Simulation summary

cubic Ca4Al6O13 (I-43m), Rh-for-Al substitution (Rh_Al), 1 out of 12 / HISS (remark: doubtful) / calculated widest gap near the Fermi level: 3.629 eV
orthorhombic InGa4Te7 (Pmn2_1), Si-for-Ga substitution (Si_Ga) (site 2 of 2), 1 out of 8 / r2SCAN+rVV10 / calculated widest gap near the Fermi level: 1.093 eV / calculated gap between filled and empty levels: 0.000 eV
orthorhombic CsNaTiO3 (Cmcm) / GW (G0W0 from r2SCAN) / calculated widest gap near the Fermi level: 5.978 eV / calculated gap between filled and empty levels: 5.978 eV
monoclinic CsCrP2S7 (C2), Sb-for-S substitution (Sb_S) (site 4 of 4), 1 out of 28 / M11 (remark: doubtful) / calculated widest gap near the Fermi level: 5.997 eV / calculated gap between filled and empty levels: 5.997 eV / net spin moment of the cell: 11 μB / largest spin moment on one atom: 3.358 μB